Computed values

1. Mg₃Ga₂SnO₈ (space group P2/m), carriers: electrons: HSE06 with spin-orbit coupling where it matters, over all directions conduction-band effective mass 0.32 m_0
2. Tm₃TaPt₁₂(114) slab (space group P4/mmm): the study of adsorption in HSE06+D4 (starting from r2SCAN's structures) ΔE_ads of H (HSE06-D4) -1.15 eV, ΔE_ads of S (HSE06-D4) -2.61 eV, E_ads(H) − E_ads(S) (HSE06+D4) 1.46 eV
3. Li₆CdZn₅V₅SbO₂₄ (space group P1): GGA-PBEsol volume 13.4 Å³ per atom
4. Hf₃ZrO (space group Cm): r2SCAN meta-GGA formation energy -1.14 eV atom⁻¹
5. Tl₂NbV₅O₁₆(100) slab (space group P2₁/m): learned potential, on a structure that it relaxed and DFT didn't H₂O adsorption energy from a machine learning potential (structure relaxed with that potential, not DFT) -0.63 eV
6. CsAg2Te2 (space group P4/nmm): r2SCAN meta-GGA (remark: −0.44 eV on another face) adsorption energy of COOH calculated with the r²SCAN functional -0.95 eV
7. Ta₄₁Si₂₃ (space group P422): r2SCAN meta-GGA density 13.12 g/cm3, cohesive energy per atom 7.39 eV atom⁻¹, DOS at EF 0.33 per eV per atom
8. Th2TiO6 (space group C2/c): r2SCAN meta-GGA bulk modulus K 158 GPa
9. Ba3IrO6 (space group P21/c): r2SCAN meta-GGA formation energy -2.25 eV atom⁻¹
10. KWO₃F (space group P2₁/m): DD-r2SCANH with spin-orbit coupling bandgap difference (lowest direct − fundamental, DD-r2SCANH) 0.00 eV
11. ThPtPb (space group F-43m): r2SCAN+rVV10 net spin moment 0.00 μB per atom
12. Tl₃Y₅O₁₂ (space group Pba2), neutral O vacancy: HSE06 hybrid DFT change in total cell magnetization due to one vacancy 0.00 μB
13. Li₂Ga₂SiTe₂S₄ (space group I4̄2d): r2SCAN meta-GGA density 3.53 g/cm3, energy relative to the most stable decomposition products 26 meV per atom, cohesive energy per atom 3.60 eV atom⁻¹
14. SrMnSiO5 (space group P-1): r2SCAN meta-GGA maximum on-site magnetic moment 2.36 μB, magnetization 0.00 T, energy of the lowest non-ferromagnetic order relative to the ferromagnetic state -36 meV per magnetic atom
15. Bi₂O₃ (bismuth oxide) (space group P2/c), orbitals: Bi O: the single-layer tool (HSE06, on r2SCAN+D4's structure) band gap Eg of an isolated single layer at the HSE06 level 3.98 eV
16. CaIr₂Si₂ (space group I4/mmm): r2SCAN meta-GGA density 9.58 g/cm3, energy relative to the most stable decomposition products -115 meV per atom, cohesive energy per atom 6.16 eV atom⁻¹, DOS at EF 0.25 per eV per atom
17. CaAl12Si4O27 (space group P-3): HSE06 hybrid DFT calculated direct gap Eg^dir 7.69 eV
18. AgCuGaAlS₄ (space group P222₁): r2SCAN+rVV10 density 4.18 g/cm3, energy relative to the most stable decomposition products 27 meV per atom, cohesive energy per atom 4.08 eV atom⁻¹
19. Ba₄Nb₂O₉ (space group P6₃/m): an estimate of Ce³⁺'s light (r2SCAN+U ΔSCF and a learned potential's force constants) estimated Ce³⁺ Stokes shift 0.46 eV, estimated bandwidth of each component of the Ce³⁺ emission doublet at 300 K 297 meV
20. Ni35IrTe24 (space group Pm): r2SCAN meta-GGA (remark: the magnetic order is undecided) maximum on-site magnetic moment 0.06 μB, magnetization 0.00 T, Fermi-level spin polarization magnitude 2 %, energy of the lowest non-ferromagnetic order relative to the ferromagnetic state 0.0 meV per magnetic atom
21. MgRu₄Os₂Al₂Si₇(101̄) slab (space group P1̄): r2SCAN meta-GGA (remark: about 0.7 eV more on a face of like energy) ionization potential (semilocal DFT) 3.48 eV, χ (semilocal DFT) 3.15 eV
22. SrBeI₄ (space group I4₁/amd): r2SCAN+rVV10 volume 39.0 Å³ per atom
23. AlSi₂C₂N (space group P6₃mc), Cu interstitial: the study of a defect (r2SCAN, against HSE06's band edges, with one trapped carrier's self-interaction removed) defect formation energy at mid-gap under the most favorable growth conditions 4.71 eV, E_f(Cu_i) at EF = E_VBM + Eg/2 with μ_Cu at its elemental value 4.71 eV
24. Ho2Ti2O7 (space group Fd-3m), no spin: r2SCAN meta-GGA volume 11.6 Å³ per atom
25. Y₅GaS₄ (space group Cmcm): GGA-PBEsol shear modulus of elasticity 44 GPa, modulus of elasticity in tension 114 GPa
26. Na₂Sr₄(O₂)₅(401̄) slab (space group C2/c): r2SCAN meta-GGA surface energy γ 0.41 J/m²
27. K₂LiYH₆ (space group Fm3̄m): r2SCAN meta-GGA density 1.92 g/cm3, energy relative to the most stable decomposition products 132 meV per atom, cohesive energy per atom 2.51 eV atom⁻¹
28. TaNi₅ (space group Cmmm): r2SCAN meta-GGA formation energy -0.20 eV atom⁻¹
29. L12 Mn₃Ir(111) slab (space group Pm3̄m): r2SCAN meta-GGA (remark: on (111), with the saddle 0.02 eV below the gas) H₂O dissociation barrier starting from the gas-phase molecule at the r2SCAN level 0.00 eV
30. NaTaPd6 (space group Pmmn): r2SCAN meta-GGA shear modulus of elasticity 52 GPa, modulus of elasticity in tension 138 GPa
31. NaMn3O7 (space group R-3): r2SCAN meta-GGA volume 11.9 Å³ per atom
32. LiReO₃ (space group P2/c): r2SCAN meta-GGA density 8.03 g/cm3, energy relative to the most stable decomposition products 28 meV per atom, cohesive energy per atom 5.42 eV atom⁻¹